Computed values

Within PET-OMat-S (machine-learned potential), Ba2IrO6 (Fm-3m) (+3% biaxial strain in the (110) plane) is found to have a strain energy Es of 6.459 meV per atom and an average of the two in-plane principal stresses (tension taken as positive) of 2.118 GPa. Ti5CrMn6 (Immm) (+1.5% uniaxial strain along [010]) was studied in MACE-MPA-0 (machine-learned potential), where its strain energy Es equals 2.380 meV per atom and its σ_uniaxial (tensile > 0) equals 3.852 GPa. RhK2CsO2 (I4/mmm) ((001)-plane biaxial strain: +3%) was studied in PET-OMat-S+D3(BJ) (machine-learned potential), where its strain energy Es equals 6.859 meV per atom and its average of the two in-plane principal stresses (tension taken as positive) equals 1.502 GPa. Within PET-OMat-S (machine-learned potential), CaCu5-type lanthanum pentanickel (+2.25% shear deformation between [0001] and [11-20]) is found to have a strain energy Es of 1.471 meV per atom and a σ_shear of 1.469 GPa. Within BEEF-vdW, Ge6Se5Te (C2/m) (+0.5% uniaxial strain along [010]) is found to have a strain energy Es of 0.112 meV per atom and a σ_uniaxial (tensile > 0) of 0.328 GPa. HfZr2N (Immm) (-0.75% biaxial strain in the (001) plane) was studied in PET-OMat-S (machine-learned potential), where its strain energy Es equals 1.912 meV per atom and its average of the two in-plane principal stresses (tension taken as positive) equals -2.318 GPa. Within PET-MAD-S 1.6 (machine-learned potential), In2NiLu (Cmcm) ((001)-plane biaxial strain: +2.4%) is found to have a strain energy Es of 6.374 meV per atom and an average of the two in-plane principal stresses (tension taken as positive) of 2.174 GPa. Within PET-OMAD-S (machine-learned potential), AlIrLu (P-62m) ((0001)-plane biaxial strain: -3.6%) is found to have a strain energy Es of 20.86 meV per atom and an average of the two in-plane principal stresses (tension taken as positive) of -5.872 GPa.